First-principles data

r2SCAN on r2SCAN+rVV10 geometries gives a surface Al atom (bonded to 4 O, and to Br of the adsorbate; 1.4 Å below the adsorbate-free surface's top heavy atom) beside reacted SiBr4 (split into Br3HOSi (with OH from the slab, with no bond to the surface) and Br (on Al)) on amorphous Al2O3 with 7.2 OH per nm² (coverage 0.90 per nm²) (remark: one small patch, and a learned potential made the glass; the surface is metastable, as it has a lower form; other products may be lower) a Bader charge of Al (ground state) of 2.46 e and a Bader charge of Al (with the core hole, counting its charge) of 2.76 e.